Compound, Space group, Theory, Result
TlAg₂TcCl₈, "P-1, #2", r2SCAN+rVV10, hole effective mass m_h* at 5° from [001] 0.26 m_e; hole eff. mass (10° from [1−10]) 1.3 m_e
La₅Cu₂Ag₅, "C2/m, #12", r2SCAN, V_zz(Cu) 5.26 ×10²¹ V/m²; EFG asymmetry parameter η at the Cu site 0.55; magnitude of C_Q(Cu) 28.0 MHz; highest nuclear quadrupole resonance frequency of copper 14.7 MHz
ordered Hf₀.₅Zr₀.₅Co, "Fm-3m, #225", r2SCAN + spin-orbit coupling, Zr orbital moment for magnetization along the a axis -0.026 μ_B; Co orbital moment for magnetization along the a axis 0.057 μ_B
Cu2FeScO4, P-3m1, r2SCAN+U, distance to the convex hull 26 meV/atom; density ρ 5.01 g/cm^3